First-principles data

Q: What does HSEsol give for InMg$_8$Te$_6$Se$_3$ (P1) (anion: Te)?
A: The hydrolysis energy (forming H$_2$Te) is -0.38 eV per H₂O.